First-principles data

r²SCAN+rVV10 predicts that amorphous Hf55Al45 oxide (remark: a learned potential made the glass; this method failed its lab check; its conductivities tend to be low) has a κ$_{AF}$(600 K) of 1.10 W m-1 K-1.
r²SCAN+rVV10 predicts that a-GeTeSe (atomic ratio Ge:Te:Se = 49:29:22) (remark: a learned potential made the glass; this method failed its lab check; its conductivities tend to be low) has a κ$_{AF}$(600 K) of 0.180 W m-1 K-1.
r²SCAN+rVV10 gives a-SiCN:H (17 at.% Si, 65 at.% C, 11 at.% N and 7 at.% H, 2.891 g/cm3) (remark: a learned potential made the glass; the alloy has partly unmixed; this method failed its lab check; its conductivities tend to be low) a κ$_{AF}$(600 K) of 2.01 W m-1 K-1.
r²SCAN+rVV10 predicts that amorphous C45Si26H22N7 at 2.226 g/cm³ (remark: a learned potential made the glass; this method failed its lab check; its conductivities tend to be low) has a κ$_{AF}$(100 K) of 0.383 W m-1 K-1, a κ$_{AF}$(150 K) of 0.593 W m-1 K-1, a κ$_{AF}$(200 K) of 0.746 W m-1 K-1, a κ$_{AF}$(250 K) of 0.854 W m-1 K-1, a κ$_{AF}$(400 K) of 1.03 W m-1 K-1 and a κ$_{AF}$(500 K) of 1.09 W m-1 K-1.
r²SCAN+rVV10 predicts that amorphous Zr60Ta40 oxide (remark: a learned potential made the glass; this method failed its lab check; its conductivities tend to be low) has a κ$_{AF}$(100 K) of 0.426 W m-1 K-1, a κ$_{AF}$(150 K) of 0.601 W m-1 K-1, a κ$_{AF}$(200 K) of 0.730 W m-1 K-1, a κ$_{AF}$(250 K) of 0.823 W m-1 K-1, a κ$_{AF}$(400 K) of 0.973 W m-1 K-1 and a κ$_{AF}$(500 K) of 1.02 W m-1 K-1.
r²SCAN+rVV10 gives a-Ga$_{26.9}$Zn$_{7.3}$In$_{3.3}$Sn$_{3.3}$O$_{59.2}$ (remark: a learned potential made the glass; this method failed its lab check; its conductivities tend to be low) a κ$_{AF}$(600 K) of 0.940 W m-1 K-1.
r²SCAN+rVV10 predicts that amorphous As18Se43S39 (remark: a learned potential made the glass; this method failed its lab check; its conductivities tend to be low) has a κ$_{AF}$(100 K) of 0.126 W m-1 K-1, a κ$_{AF}$(150 K) of 0.132 W m-1 K-1, a κ$_{AF}$(200 K) of 0.135 W m-1 K-1, a κ$_{AF}$(250 K) of 0.136 W m-1 K-1, a κ$_{AF}$(400 K) of 0.137 W m-1 K-1 and a κ$_{AF}$(500 K) of 0.138 W m-1 K-1.
r²SCAN+rVV10 gives a-Si–Al–Hf–O–N (13.5 at.% Si, 13.2 at.% Al, 10.9 at.% Hf, 49.9 at.% O and 12.5 at.% N) (remark: a learned potential made the glass; this method failed its lab check; its conductivities tend to be low) a κ$_{AF}$(100 K) of 0.350 W m-1 K-1, a κ$_{AF}$(150 K) of 0.514 W m-1 K-1, a κ$_{AF}$(200 K) of 0.639 W m-1 K-1, a κ$_{AF}$(250 K) of 0.734 W m-1 K-1, a κ$_{AF}$(400 K) of 0.903 W m-1 K-1 and a κ$_{AF}$(500 K) of 0.962 W m-1 K-1.
r²SCAN+rVV10 gives a-Ga$_{14.8}$Sn$_{14.8}$In$_{7.4}$O$_{63}$ (remark: a learned potential made the glass; this method failed its lab check; its conductivities tend to be low) a κ$_{AF}$(600 K) of 0.960 W m-1 K-1.
r²SCAN+rVV10 gives amorphous Si61Ti25Al8Zr6 oxide (remark: a learned potential made the glass; this method failed its lab check; its conductivities tend to be low) a κ$_{AF}$(600 K) of 1.06 W m-1 K-1.
r²SCAN+rVV10 gives a-GeTeSe (atomic ratio Ge:Te:Se = 30:57:13) (remark: a learned potential made the glass; this method failed its lab check; its conductivities tend to be low) a κ$_{AF}$(100 K) of 0.125 W m-1 K-1, a κ$_{AF}$(150 K) of 0.130 W m-1 K-1, a κ$_{AF}$(200 K) of 0.131 W m-1 K-1, a κ$_{AF}$(250 K) of 0.132 W m-1 K-1, a κ$_{AF}$(400 K) of 0.133 W m-1 K-1 and a κ$_{AF}$(500 K) of 0.133 W m-1 K-1.
r²SCAN+rVV10 gives a-Hf$_{16.5}$Nb$_{7.6}$La$_{6.9}$Ba$_{3.4}$O$_{65.6}$ (remark: a learned potential made the glass; this method failed its lab check; its conductivities tend to be low) a κ$_{AF}$(100 K) of 0.372 W m-1 K-1, a κ$_{AF}$(150 K) of 0.495 W m-1 K-1, a κ$_{AF}$(200 K) of 0.585 W m-1 K-1, a κ$_{AF}$(250 K) of 0.650 W m-1 K-1, a κ$_{AF}$(400 K) of 0.756 W m-1 K-1 and a κ$_{AF}$(500 K) of 0.789 W m-1 K-1.
r²SCAN+rVV10 predicts that a-In$_{35.3}$Sn$_{3.9}$O$_{60.8}$ (remark: a learned potential made the glass; this method failed its lab check; its conductivities tend to be low) has a κ$_{AF}$(100 K) of 0.457 W m-1 K-1, a κ$_{AF}$(150 K) of 0.600 W m-1 K-1, a κ$_{AF}$(200 K) of 0.699 W m-1 K-1, a κ$_{AF}$(250 K) of 0.766 W m-1 K-1, a κ$_{AF}$(400 K) of 0.866 W m-1 K-1 and a κ$_{AF}$(500 K) of 0.895 W m-1 K-1.
r²SCAN+rVV10 gives a-Hf$_{14.4}$Ti$_{10.6}$Al$_{5.1}$Zr$_{4.1}$O$_{65.8}$ (remark: a learned potential made the glass; this method failed its lab check; its conductivities tend to be low) a κ$_{AF}$(600 K) of 1.12 W m-1 K-1.
r²SCAN+rVV10 gives amorphous Si57C31N12 at 2.736 g/cm³ (remark: a learned potential made the glass; this method failed its lab check; its conductivities tend to be low) a κ$_{AF}$(600 K) of 1.30 W m-1 K-1.
r²SCAN+rVV10 predicts that a-Te–O–Li–Zn (23.2 at.% Te, 58.9 at.% O, 10.7 at.% Li and 7.1 at.% Zn) (remark: a learned potential made the glass; this method failed its lab check; its conductivities tend to be low) has a κ$_{AF}$(600 K) of 0.565 W m-1 K-1.